Computed values

Si(100)-(2×1), with one H on each dimer atom, band of the bend of CH bonded to two C (mixed with the C-C stretch of CH bonded to two C; the highest in wavenumber of 9 such; one mode per cell) at the reacting site after the step Si-H* + SiPh(OMe)3 → Si-SiPh(OMe)2* + MeOH, 1.2 nm² cell
functional: r²SCAN+rVV10
remark: not checked against measurements; the product may have lower forms
infrared intensity (per cell, field normal to the surface): 0.1 km/mol

Bi-doped Σ5 (001) twist grain boundary in bcc Mo, 0.99 nm² per solute atom
functional: RPBE
remark: the same calculation in r2SCAN missed its lab check
segregation energy from a substitutional site in bulk Mo (negative if bound) (most stable site): -1.26 eV

wurtzite aluminum nitride, lithium-for-aluminum substitution (LiAl), net magnetization 1 μB (q = -1), 0 μB (q = -2)
functional: DD-r²SCAN
remark: such values missed their lab check
relaxation energy (charge -1, from the geometry of charge -2): 0.85 eV
Huang Rhys factor (charge -1, from the geometry of charge -2): 12
effective phonon energy (charge -1, along the -1/-2 configuration coordinate): 62 meV
relaxation energy (charge -2, from the geometry of charge -1): 0.97 eV
Huang Rhys factor (charge -2, from the geometry of charge -1): 13
effective phonon energy (charge -2, along the -1/-2 configuration coordinate): 70 meV

bixbyite indium oxide, gold-for-indium substitution (AuIn), In site surrounded by 6 O atoms averaging 2.18 Å away, m_tot(q = +1) = 1 μB, m_tot(q = 0) = 0 μB, q = 0 not in its ground-state configuration
functional: DD-r²SCAN
remark: one charge is never the lowest (negative U); such values missed their lab check
vertical emission energy if radiative (electron capture at charge +1): 0.23 eV
vertical photoionization energy (electron release from charge 0): 2.65 eV

a single Cr adatom at a B step (with a triangular microfacet) of Rh(111)
functional: r²SCAN+rVV10
remark: this method missed its lab check on metal adatoms; the slab's magnetism may be an artefact
adsorption energy at the step's foot, from the free atom (negative if bound): -3.949 eV

In-Ga-Zn oxide (amorphous, 3:2:1 metal atomic ratio), O atom (neighbours Ga at 1.97 Å (which has 5 O), In at 2.15 Å (6 O), Zn at 2.16 Å (4 O), Ga at 2.27 Å (5 O); 2.45 Å from the defect) at an O vacancy with one H 3.5 Å away (charge -1; as H on metal; the missing O was bonded to 1 Ga and 3 Zn; the metals nearest to the vacant site are Zn at 1.5 Å, Ga at 1.7 Å, Zn at 2.0 Å, In at 3.3 Å and Ga at 3.5 Å)
functional: LAK ΔSCF on r²SCAN geometries
remark: not checked against measurements; a learned potential made the glass; metals trap two of the electrons, and in HSE06 such forms are almost never as stable as charge +1; without the cell's charged background, about 0.2 eV higher per unit of positive charge
core-level O 1s binding-energy shift (relative to its element's mean in the defect-free film): -0.01 eV

monoclinic IGZO (P2/m), gallium-lithium pair (GaZn–LiZn), Ga and Zn ordered in rows, charge +1, spin 1/2, about C1 symmetry, nucleus: O with 2 Ga at 1.85 to 2.12 Å and 2 Zn at 2.05 to 2.06 Å, 2.62 Å from the atom with the most spin
functional: DD-PBE0 on HSE06 geometries
isotropic ¹⁷O hyperfine coupling a: -7.88 MHz
axial ¹⁷O hyperfine coupling b (A∥ = a + 2b): -11.7 MHz
quadrupole coupling eQVzz/h of ¹⁷O: -3.09 MHz
net spin on the atom (in its Voronoi cell): 0.063 electrons

free-standing rutile (P42/mnm) GeO₂(101) slab with 6 cation layers, 2 O per face swapped for 2 F each, both faces, 2×1 cell of area 46 Å²
functional: r²SCAN+rVV10
remark: the same calculation in HSE06 missed its lab check; the k-mesh can miss a band edge
ionisation energy (from the bulk band edge, mean of both faces): 9.12 eV

reaction Ru(cod)(CO)3* → Ru(cyclo[CCH2CH2CHCHCH2CH2CH])(CO)3* + H* on Ru(0001) precovered with 1.3 cod per nm², 1.59 nm² cell, cod: 1,5-cyclooctadiene
functional: r²SCAN+rVV10//rev-vdW-DF2
remark: the same calculation in rev-vdW-DF2 missed its lab check on clean surfaces' barriers; an adsorbed state may be short-lived; only an estimate, as no saddle converged
activation barrier from the adsorbed reactant: 0.61 eV

H_i in a-Sn-Zn-O (Sn:Zn = 1:2), q = +1, H attached to an O that binds Zn at 2.04 Å, Sn at 2.16 Å and Sn at 2.26 Å, with the second-nearest O 2.05 Å from H
functional: r2SCAN
remark: a learned potential made the glass; this method's wavenumbers just missed their lab check
harmonic O-H stretch wavenumber: 3536 cm-1
O-H bond length: 0.979 Å
Bader charge of H: 0.62 e

wurtzite gallium nitride (P6₃mc), zinc-zinc pair (ZnGa–ZnGa), charge -1, spin 1/2, about Cs symmetry, nucleus: Ga with 4 N at 1.92 to 1.96 Å, 3.69 Å from the atom with the most spin, mean of 2 alike
functional: HSE06
remark: the isotropic part lacks core polarization
isotropic ⁶⁹Ga hyperfine coupling a: -18.4 MHz
axial ⁶⁹Ga hyperfine coupling b (A∥ = a + 2b): 0.39 MHz

post-reactive complex for GaHF₂ + BH₃ → GaH₂F + BH₂F (ligand exchange, gas phase), spin singlet
functional: ωB97X-D3(BJ)
entropy at 298 K and 1 bar relative to the separated reactants: -155.5 J/(mol K)
F-B distance (additional bond between the two reactants): 1.53 Å
F-B Mayer bond order (additional bond between the two reactants): 0.65
total Hirshfeld charge on the first reactant's atoms: 0.15 e

amorphous In-Zn-O with In:Zn = 5:1, In atom (bonded to 5 O at 2.06 to 2.21 Å) (the higher in coupling of 2 such), pristine, quenched model 5
functional: r²SCAN with semicore states
remark: such values missed their lab check, which had only other elements; a learned potential made the glass
quadrupole coupling C_Q of ¹¹⁵In: 252 MHz

zircon-type hafnium silicate, aluminum-vacancy pair (AlSi–VO), charge 0, spin 1/2, about Cs symmetry, nucleus: O with 1 Si at 1.65 Å and 2 Hf at 2.15 to 2.24 Å, 3.85 Å from the atom with the most spin
functional: PBEsol on HSE06 geometries
remark: the sign means little, as η is near 1
quadrupole coupling eQVzz/h of ¹⁷O: 3.23 MHz

HfO2 (Pca21), Sr on Hf's site next to a vacancy of O, charge +1, spin 1/2, on the O site with 3 Hf at a mean 2.10 Å, about C1 symmetry, nucleus: O with 3 Hf at 2.12 to 2.16 Å and 1 Sr at 2.72 Å, 2.66 Å from the atom with the most spin
functional: PBEsol on HSE06 geometries
remark: this charge is never the stable one; the electron may be partly the host's own; the sign means little, as η is near 1
quadrupole coupling eQVzz/h of ¹⁷O: 1.60 MHz

4H-silicon carbide, fluorine-magnesium pair (FC–MgSi), 4H polytype, charge +1, Cs symmetry, atom: the defect's Mg, with 3 C and 1 F as neighbours
functional: r2SCAN
remark: may depend on the cell's size and k-points
on-site force constant (stiffest axis, with all other atoms held): 16.1 eV/Å²
on-site force constant (middle axis, with all other atoms held): 14.6 eV/Å²
on-site force constant (softest axis, with all other atoms held): 8.75 eV/Å²

In-Ga-Zn oxide (amorphous, 1:2:1 metal atomic ratio), O atom (bonded to 2 In and 2 Ga; 2.78 Å from the defect) at interstitial H (charge +1; as a hydroxyl; nearest metals Ga at 2.3 Å, Ga at 2.6 Å, In at 2.7 Å, Ga at 2.8 Å and In at 3.0 Å)
functional: LAK on r²SCAN geometries
remark: such values missed their lab check; a learned potential made the glass
quadrupole coupling C_Q of ¹⁷O: -1.99 MHz

α-cristobalite SiO2(101) with 4.9 single silanols per nm², reaction O-As(NMe2)2* + H2O → O-As(NMe2)(OH)* + HNMe2 (co-reactant's ligand exchange; following O-H* + As(NMe2)3 → O-As(NMe2)2* + HNMe2; the grafted As is bonded to one O of the surface), 1.63 nm² cell
functional: RPBE//r²SCAN+rVV10
remark: not checked against measurements
adsorption energy before reaction (negative if bound): -0.35 eV
reaction energy (from the separated reactants to the separated products): -0.34 eV
reaction energy (from the separated reactants to the separated products, at the best site found): -0.45 eV
reaction energy (from the separated reactants to the adsorbed products, before desorption): 0.94 eV

a Ga vacancy near the interface of Si3N4 on the polar faces of Al0.25Ga0.75N, 5.8 Å into the Al0.25Ga0.75N from interface 1, the metal face, (0001), of Al0.25Ga0.75N against Si3N4, at a site bonded to 4 N
functional: HSE06
remark: one site in one model; the defect moves or rebonds away from this site; this method missed its lab check
effective correlation energy U (charge +3): 0.98 eV

diffusion of the interstitial O along the coincidence interface of C54 TiSi2(001) with bcc Ta(110), matched at 6:15 surface cells, rotated by 10.7°, Ta strained by 1.6% and 0.2%, with a the shortest axis and c the longest
functional: RPBE
remark: the same calculation in r2SCAN missed its lab check; an idealized interface; the defect probably lies lower away from the interface
segregation energy from the same defect in bulk TiSi2 (negative if bound): -2.55 eV

wurtzite zinc oxide (P6₃mc), lithium-lithium pair (LiZn–LiZn), charge -1, spin 1/2, about C1 symmetry, nucleus: O with 4 Zn at 1.95 to 1.99 Å, 3.06 Å from the atom with the most spin
functional: r²SCAN on HSE06 geometries
quadrupole coupling eQVzz/h of ¹⁷O: -0.61 MHz
net spin on the atom (in its Voronoi cell): 0.036 electrons

In-Ga-Zn oxide (amorphous, 1:1:4 metal atomic ratio), O atom (neighbours Ga at 1.91 Å (which has 4 O), Ga at 1.98 Å (4 O), Zn at 2.03 Å (4 O), In at 2.29 Å (5 O); 3.05 Å from the defect) at an O vacancy (charge +2; the missing O was bonded to 2 In and 2 Zn; nearest metals Zn at 2.2 Å, Zn at 2.2 Å, Ga at 2.7 Å, In at 2.8 Å and In at 2.9 Å), spectrum broadened by 1 eV, photon energies calibrated using the experimental ZnO peak
functional: r²SCAN with a full core hole
remark: not checked against measurements; a learned potential made the glass
peak cross-section of the O K-edge absorption (1st of 3 peaks): 1.11 Mb
peak cross-section of the O K-edge absorption (2nd of 3 peaks): 0.74 Mb
peak cross-section of the O K-edge absorption (3rd of 3 peaks): 0.72 Mb

Hf_Ga point defect close to the interface of amorphous Al₂O₃ on amorphous InGa₃Zn₂O₈, 0.2 Å into the amorphous InGa3Zn2O8 from interface 1, at a site bonded to 4 O, Fermi level at the VBM of amorphous InGa3Zn2O8, against hcp Hf and α-Ga
functional: HSE06
remark: one site in one model; a hybrid's energy for a metal is a doubtful reference; not checked against measurements
formation energy (charge +1): -7.03 eV

tetragonal zirconium silicate (I4₁/amd), aluminum-yttrium pair (AlSi–YZr), charge -1, spin 1/2, about Cs symmetry, nucleus: Y with 8 O at 2.18 to 2.41 Å, part of the defect, 2.3 Å from the atom with the most spin
functional: r²SCAN on HSE06 geometries
net spin on the atom (in its Voronoi cell): -0.005 electrons